Within DFT (LDA), MgO (space group P4$_{2}$/mnm, #136) (remark: doubtful: it includes the strain energy of another functional's geometry) is found to have an energy relative to the wurtzite structure of 30.27 meV/atom.
Mg4As2O9 (space group P-3c1) was studied in PET-MAD-S 1.6 (machine-learned potential), where its elastic constant C44 equals 79.92 GPa, its Poisson's ratio (Hill average) equals 0.250, its longitudinal speed of sound in a polycrystal equals 8.108 km/s, its transverse speed of sound in a polycrystal equals 4.680 km/s and its elastic Debye temperature equals 723.6 K.
K$_{4}$CrPtF$_{12}$ (space group R$\bar{3}$m, #166) (+1.5% biaxial strain in the (0001) plane) was studied in MACE-MPA-0 (machine-learned potential), where its energy relative to the unstrained cell equals 0.573 meV/atom and its mean in-plane stress, positive in tension equals 0.334 GPa.
Within PBE+U, Eu$_{2}$Ir$_{3}$Pb$_{5}$ (space group Cmc2$_{1}$, #36) is found to have a volume of 24.7 Å³ per atom.